Calculated properties

| crystal | system | method | minimum Cl-W-O angle [°] | maximum Cl-W-O angle [°] | O-W-O bond angle [°] |
|---|---|---|---|---|---|
| gaseous WOCl4(OH2) | name: aquatetrachlorooxotungsten | ωB97X-D3(BJ) | 79 | 101 | 179 |
| gaseous WOCl4(OMe2)⁺ | doublet, cation of: tetrachloro(dimethyl ether)oxotungsten | ωB97X-D3(BJ) | 80 | 99 | 175 |